First-principles data

crystal  system  functional  remark  mean ICOHP of the intact back bonds to Ru before the modification (surface Ru bonded to 1 O of the added atoms) [eV]  mean ICOHP of the intact back bonds to Ru after the modification (surface Ru bonded to 1 O of the added atoms) [eV]
O/Ru(0001) with 4.0 O atoms nm⁻² adsorbed on the originally clean surface  in-plane supercell area: 0.76 nm2  r²SCAN+rVV10  from a provisional projection  -1.57  -1.46